Simulation summary

Compound, Space group, Functional, Remark, Hole mass in the heaviest direction [mₑ]
ordered MgSe0.2S0.8, "R-3m, rhombohedral", "a calculation of effective masses (r2SCAN on HSE06's structure, without spin-orbit coupling)", or more, 50